ordered LiI0.25Cl0.75 (space group No. 221) was studied in r2SCAN+rVV10, where its formation energy from the elements equals -1.86 eV/atom. Within r2SCAN+rVV10, CdLi2Se2 (space group No. 160) is found to have a formation energy from the elements of -1.12 eV/atom.